Co8MoWTi2 (P3m1, trigonal) by EAM (force field) => bulk elastic modulus 174 GPa
VIn2F6 (C2/m, monoclinic), spins alternating (001) planes by r2SCAN meta-GGA => magnetization M 0.00 μB per atom
La2NiTiO6 (R-3) by HSE06 hybrid DFT (remark: not the ground state) => a-axis lattice constant 5.580 Å, lattice parameter c 13.35 Å, D_calc 6.649 g cm⁻³, average nearest-neighbour interatomic distance 2.043 Å
W2NiLa2Sr2O12 (R-3m, rhombohedral) by DFT (PBEsol) => average volume per atom 12.3 Å³/atom